When a surface Si atom (bonded to Si and 2 Ge, and to F of the adsorbate; 0.5 Å below the adsorbate-free surface's top heavy atom) beside reacted F2 (split into 2 × F (on Si)) on bare Si0.5Ge0.5(100), with buckled dimers (p(2×2)) (coverage 0.82 per nm²) is calculated with r2SCAN ΔSCF on r2SCAN+rVV10 geometries (remark: one random arrangement of the alloy; other products may be lower), the core-level Si 2p3/2 binding energy (from the vacuum level of the adsorbate-free surface, calibrated to one measured line) is 105.30 eV, the core-level Si 2p3/2 binding-energy shift (relative to the substrate's own line) is 1.09 eV, the initial-state part of the Si 2p3/2 shift (relative to the substrate's own line) is 0.78 eV and the final-state (screening) part of the Si 2p3/2 shift (relative to the substrate's own line) is 0.31 eV.

We ran HSE06 on the V_O + 2H defect close to the Si4O5N2/Si(001) interface (4.7 Å into the amorphous Si4O5N2 from interface 1) (remark: one site in one model; the passivant doesn't stay bonded at the defect) and found that its net spin moment (charge state +1) is 1 μB and its largest Hirshfeld spin of one atom, on Si (charge state +1) is 0.37 μB.